DFT results

With r2SCAN, we obtain for triclinic SrCaMg2O8 (P-1, No. 2) (remark: doubtful) a m_e* of 1.72 m_e.

Calculations on trigonal CsAu3S2 (P-3m1, No. 164) with rev-vdW-DF2 yield a m_e* of 0.42 m_e.

Calculations on a 2D slab of monoclinic Sn3V2O8 (C2, No. 5) (1 layer thick) with rev-vdW-DF2 yield a m_e* of 1.40 m_e.

Calculations on monoclinic Mg2ZnHgSeTe3 (Pm, No. 6) with PBE+D3(BJ) yield a m_e* of 0.08 m_e.

Calculations on orthorhombic In2Al3As5 (Imm2, No. 44) with PBEsol yield a m_e* of 0.06 m_e.

With PBEsol, we obtain for Na3LiH4 (Pm-3m) a m_e* of 0.64 m_e.

Calculations on Tl6TaNbSe8 (P-43m) with r2SCAN+rVV10 yield a m_e* of 1.16 m_e.

Calculations on orthorhombic lanthanum orthoantimonate (Cmc21, No. 36) with r2SCAN yield a m_e* of 0.56 m_e.